Computed values

With r2SCAN meta-GGA, we obtain for the (100) surface of L10 MnGa (P4/mmm) (ending in Ga over Mn) a work function of 4.25 eV.
Calculations on a Lu_Ba center in Ba3 Lu4 O9 (R32, No. 155) with DD-RSH-CAM (remark: The perfect crystal gains by a distortion that a defect or a carrier set off in another calculation, so it is probably unstable at 0 K, and these numbers are for the undistorted form; From another starting structure this defect rearranged the whole cell, so a lower form exists, its energies are upper limits, and its levels may be wrong) yield a transition level above valence band (+1/0) of 5.04 eV and a transition level below conduction band (+1/0) of 0.95 eV.
With r2SCAN meta-GGA, we obtain for a (10-11)-oriented Al5 Co2 surface (P63/mmc, No. 194) (terminated by Al over Al and 2 Co) a work function of 4.28 eV.
Calculations on a (100)-oriented Mo1 Pt1 surface (Pmma, No. 51) (terminated by Mo1 Pt1 over Mo1 Pt1) with r2SCAN meta-GGA yield a tensile surface stress averaged over directions of 3.8 N/m.